{"compound": "BiSbTe3", "space_group": "No. 160", "system": "sheet, 2-layer slab", "method": "PET-OMAD-S+D3(BJ) (machine-learned potential)", "energy of cleavage [J/m^2]": 0.77}